Computed values

- ordered Sn₀.₂₅Ge₀.₁₈₇₅Si₀.₅₆₂₅ (space group Pm), neutral Ge vacancy (next to 2 Ge, 1 Si and 1 Sn), pure-element reservoirs, 32-atom supercell: MACE-MPA-0 (machine-learned potential) E_form 1.1 eV
- SnGeSi₂Se₈ (space group C2), neutral Sn vacancy, pure-element reservoirs, 48-atom supercell: optB88-vdW (remark: doubtful: it includes the strain energy of another functional's geometry) E_form 3.7 eV